DFT results

- monoclinic HfO2 (P21/c), N on O's site next to interstitial F, charge -1, spin 1/2, on the O site with 3 Hf at a mean 2.08 Å, about C1 symmetry, nucleus: Hf with 7 O at 2.04 to 2.25 Å, 4.37 Å from the atom with the most spin: DFT-HSE06 (remark: this charge is never the stable one; the isotropic part lacks core polarization) principal ¹⁷⁷Hf hyperfine value (smallest in size) 6.54 MHz, principal ¹⁷⁷Hf hyperfine value (middle in size) 6.59 MHz, principal ¹⁷⁷Hf hyperfine value (largest in size) 9.76 MHz
- reaction MoCp2* + O* → Mo(cyclo[CCHCHCHCH])(Cp)* + OH* on Mo(111): optB88-vdW//rev-vdW-DF2 (remark: the same calculation in rev-vdW-DF2 missed its lab check) activation barrier from the separately adsorbed reactants 1.13 eV
- H/Si<sub>0.5</sub>Ge<sub>0.5</sub>(100)-(2×1) at a coverage of one H on each dimer atom, etch step (*Si)Ge(OH)3 + H2O(g) → *SiH + Ge(OH)4(g) (H2O breaking the last Ge-Si back bond; once the site has reacted with 2 H2O), Ge center with bond distances of 1.78, 1.79 and 1.80 Å to O and 2.39 Å to Si before reaction, 2.39 Å bond cleaved, 1.22 nm² simulation cell: r2SCAN+rVV10 (remark: this method missed its lab check on barriers; a higher saddle may lie on the way; may include the relief of strain in an etched pit; one random arrangement of the alloy; the saddle covers only part of the step) reverse barrier (from the adsorbed products) 1.81 eV
- dissociation of adsorbed CF<sub>2</sub> into adsorbed CF and F on Ir(111): harmonic transition-state theory on RPBE//rev-vdW-DF2 log10 of the forward rate constant in s⁻¹ (200 °C) 8.7, log10 of the forward rate constant in s⁻¹ (300 °C) 9.5, log10 of the forward rate constant in s⁻¹ (400 °C) 10.0, log10 of the backward rate constant in s⁻¹ (300 °C, per site at unit coverages) 4.2
- α-quartz silica, Ir<sub>Si</sub>, charge +2, spin 1/2, about C2 symmetry, nucleus: Ir with 4 O at 1.77 to 1.80 Å, part of the defect and with the most spin: DFT-HSE06 (remark: transition-metal guests' couplings missed their lab check; much of the isotropic part may be the PAW potential's error; the PAW potential made test molecules' isotropic parts too large; the orbital term is left out, and may be large; the isotropic part lacks core polarization; in a test radical the isotropic part was over 25% off the all-electron value) isotropic ¹⁹³Ir hyperfine coupling a -98.5 MHz
- gas-phase dissociation B(OMe)2⁺ → B(OMe)⁺ + OCH3: ωB97M-V//ωB97X-D3(BJ) (remark: not checked against measurements) dissociation energy at 0 K 6.62 eV
- indium zinc oxide (amorphous, 1 In per 3 Zn), O atom (neighbours Zn at 2.04 Å (which has 4 O), In at 2.15 Å (5 O), In at 2.18 Å (5 O), In at 2.26 Å (6 O)), defect-free, melt-quenched sample 4, broadened by 1 eV, energy scale aligned to the experimental peak of ZnO: LAK with a full core hole on r2SCAN geometries (remark: not checked against measurements; a learned potential made the glass) peak cross-section of the O K-edge absorption (1st of 3 peaks) 1.25 Mb, peak cross-section of the O K-edge absorption (2nd of 3 peaks) 0.71 Mb, peak cross-section of the O K-edge absorption (3rd of 3 peaks) 0.35 Mb
- gas-phase dissociative electron attachment e⁻ + BCl2(OSiMe3) → BCl(OSiMe3)⁻ (as loosely held pieces) + Cl: r2SCAN-D4//ωB97X-D3(BJ) (remark: not checked against measurements) thermochemical threshold energy at 0 K 4.14 eV
- amorphous InGaZnO<sub>4</sub> with 6.9 OH groups/nm², F atom (bonded to In of the surface; F-surface In 2.15 Å) of reacted ClF3 (split into ClF2O (with O from the slab, on In) and F (on In)), adsorbed at a surface density of 0.86 × 10¹⁴ per cm²: r2SCAN+rVV10 (remark: one small patch, and a learned potential made the glass; the surface is metastable, as it has a lower form; other products may be lower) height above the adsorbate-free surface's top heavy atom 0.1 Å
- one Zn atom on free-standing monolayer h-BN with a Stone-Wales defect, at the transition state for passing through: r2SCAN+rVV10 (remark: the atom heals the defect) height above the sheet's mid-plane 1.34 Å, Bader charge of Zn 1.01 e, Hirshfeld moment of Zn 0.00 μB, net spin moment 0 μB, shortest Zn-N distance 1.83 Å, shortest Zn-B distance 2.07 Å
- amorphous Si3N4 with 4.3 NH2 and 4.3 NH per nm², reaction N-H* + MoCl5 → N-MoCl4* + HCl at a full inhibitor layer of methanesulfonic acid (bound by MeSO3H + NH2* → CH3SO3* + NH3; 3.4 per nm²), 1.16 nm² cell, gas at 10 Pa: transition-state theory on optB88-vdW//r2SCAN+rVV10 (remark: not checked against measurements; an unconfirmed saddle; its edge-sharing tetrahedra may be unusually reactive; one patch of a glass that a learned potential made; the slab has a lower form; with estimated vibrations) Arrhenius activation energy of the reaction from the adsorbed state (400 °C) 2.17 eV, log10 of the rate constant of the reaction from the adsorbed state in s⁻¹ (400 °C) -3.0, log10 of the reverse rate constant in s⁻¹ (400 °C) -0.5, log10 of the reaction probability per collision (400 °C) -15.8
- pair of neutral Al and Ba atoms in vacuum, lowest electronic state found, classical scattering, repulsive part of the potential, vs. center-of-mass energy: scalar-relativistic LDA (remark: not checked against measurements) momentum-transfer cross section (at 100 eV) 4.54 Å², momentum-transfer cross section (at 300 eV) 2.50 Å², momentum-transfer cross section (at 1000 eV) 1.23 Å², momentum-transfer cross section (at 3000 eV) 0.581 Å²
- bare TiN(100) surface, reaction Zr(NMe2)4 → C8H23N4Zr* + H* (by C-H scission, on the surface's metal atoms; Zr(NMe2)4 = tetrakis(dimethylamido)zirconium) at a full inhibitor layer of bis(dimethylamino)dimethylsilane (bound by SiMe2(NMe2)2 → SiC4H12N* + C2H6N*; 1.1 per nm²), less one molecule per cell,, surface cell area 1.78 nm²: rev-vdW-DF2//r2SCAN+rVV10 (remark: not checked against measurements; its electronic state is in doubt) transition-state energy (relative to the separated reactants) -1.31 eV, activation barrier (from the adsorbed state) 1.40 eV, shift of the transition-state energy by the inhibitor (inhibited less uninhibited surface, each at its best site) 0.41 eV, reaction energy (from the separated reactants to the adsorbed products) -2.01 eV
- Zr silicate Zr-O bond cleavage by H<sub>3</sub>PO<sub>4</sub> (Zr(OH)<sub>3</sub>-OSi(OH)<sub>3</sub> cluster, water as solvent), with 3 extra explicit water molecules and 1 M etchant, route where the new group first attaches to the metal: PBE0-D3(BJ)/SMD//B3LYP-D4 (remark: this method missed its lab check; includes the metal's uptake of water; the metal may hold too few waters; forms with a further bridge, which can be much lower, were left out) Gibbs energy of the reactant complex relative to the separated reactants (25 °C) -57.0 kJ/mol, Gibbs energy of the first transition state relative to the separated reactants (Zr-O forms, 25 °C) -25.3 kJ/mol, Gibbs energy of the first intermediate relative to the separated reactants (with the bond whole and a new group other than water on the metal, 25 °C) -76.4 kJ/mol, Gibbs energy of the second intermediate relative to the separated reactants (with the bond whole and a new group other than water on the metal, 25 °C) -40.5 kJ/mol, Gibbs energy of the third transition state relative to the separated reactants (Zr-O breaks, 25 °C) -27.5 kJ/mol, Gibbs energy of the product complex relative to the separated reactants (25 °C) -42.1 kJ/mol
- reaction Ru(tmm)(CO)3* → Ru(tmm)(CO)2* + CO* on Ru(0001) precovered with 7.5 H per nm², 1.59 nm² cell, tmm: trimethylenemethane: rev-vdW-DF2 (remark: this method missed its lab check on clean surfaces' barriers; an adsorbed state may be short-lived; no saddle, as the path falls straight to the products) energy of the proposed path's top above the adsorbed reactant 0.04 eV
- the transition state of the gas-phase addition RuOF4 + NH3 → Ru(NH2)(OH)F4, singlet path: ωB97X-D3(BJ) (remark: spin-contaminated) H-N distance (breaking bond) 1.51 Å, H-N Mayer bond order (breaking bond) 0.25, Ru-N distance (forming bond) 2.03 Å, Ru-N Mayer bond order (forming bond) 0.88, H-O distance (forming bond) 1.10 Å, H-O Mayer bond order (forming bond) 0.66
- monoclinic YAl<sub>3</sub>N<sub>4</sub> (#8), Cu<sub>Y</sub>, ordered alloy, chemical potentials referenced to the elemental phases: r2SCAN with HSE06 band edges (remark: not checked against measurements) formation energy with Fermi level in mid gap 4.30 eV, most stable charge with Fermi level in mid gap -1 e
- gas-phase ion-pair formation e⁻ + SnMe2F → SnMe2⁺ + F⁻ + e⁻: r2SCAN-D4//ωB97X-D3(BJ) (remark: not checked against measurements) thermochemical threshold energy at 0 K 8.49 eV
- hydrolysis in aqueous acid (H<sub>3</sub>O⁺) of the silicon–nitrogen bond of SiH<sub>2</sub>(NH<sub>2</sub>)-NHSiH<sub>3</sub> (a cluster representing hydrogen-rich nitride or polysilazane), 1 M etchant, 3 more waters treated explicitly, associative channel: DLPNO-CCSD(T)/CBS//B3LYP-D4 plus ωB97M-V/SMD solvation (remark: this method missed its lab check) Gibbs energy of the reactant complex relative to the separated reactants (25 °C) -9.3 kJ/mol, Gibbs energy of the first intermediate relative to the separated reactants (adduct, 25 °C) -18.6 kJ/mol, Gibbs energy of the second intermediate relative to the separated reactants (adduct, 25 °C) -3.1 kJ/mol, Gibbs energy of the third transition state relative to the separated reactants (H transfer, 25 °C) 5.9 kJ/mol, Gibbs energy of the third intermediate relative to the separated reactants (adduct, 25 °C) -49.4 kJ/mol, Gibbs energy of the product complex relative to the separated reactants (25 °C) -59.0 kJ/mol
- a free-standing (001) film of 6 cation layers cut from non-polar orthorhombic (Pbcn) ZrO2, indexed on a 5.0 × 5.6 × 5.2 Å cell, with 1 H2O taken up on each face per 28 Å² cell: one-shot HSE06 on r2SCAN+rVV10 orbitals and geometries (remark: not checked against measurements; the Pbcn crystal isn't quite a minimum; it may have no barrier to the lower form; sensitive to the arrangement of H; only metastable; the k-mesh can miss a band edge) ionisation energy (mean of both faces) 7.35 eV, electron affinity (mean of both faces) 1.75 eV, computed band gap (counting any surface states) 5.60 eV
- antiparallel bilayer of PtSe2 on HfSe2 midway between AbC AcB and AbC BaC stacking, stacking sequence read from the bottom up, capital letters denote anions, lattice-matched by strain: HSE06-D3(BJ) on r2SCAN+rVV10 geometries (remark: not checked against measurements) electrostatic potential step (vacuum above minus below) -58.8 mV
- gas-phase reaction B(nPr)Cl2 → BHCl2 + propene: ωB97M(2)//PBE0-D3(BJ) (remark: the same calculation in ωB97M-V missed its lab check) activation enthalpy at 298 K (one step) 160.8 kJ/mol
- clean (10-10) surface of wurtzite ZnO, surface Zn atom (bonded to 2 O, and to N of the adsorbate; 0.2 Å above the adsorbate-free surface's top heavy atom) beside the adsorbed product of the step Hf(NMe2)4 → Hf(NMe2)3* + NMe2*, adsorbed at a surface density of 0.75 × 10¹⁴ per cm²: PBEsol ΔSCF on r2SCAN+rVV10 geometries (remark: its lab check passed, but had no case like this; its calibration, in a metal, may not carry over; the product may have lower forms) core-level Zn 2p3/2 binding energy (from the vacuum level of the adsorbate-free surface, calibrated to one measured line) 1026.38 eV
- amorphous 4:2:3 indium-gallium-zinc oxide, O atom (bonded to 2 In and 2 Zn; 3.28 Å from the defect) at an O vacancy (charge +2; the missing O was bonded to 1 Ga and 2 Zn; nearest metals Zn at 2.0 Å, Ga at 2.1 Å, Zn at 2.3 Å, In at 3.5 Å and Ga at 3.6 Å): DFT-r2SCAN (remark: such values missed their lab check; a learned potential made the glass) quadrupole coupling C_Q of ¹⁷O -1.90 MHz, field-gradient asymmetry η 0.64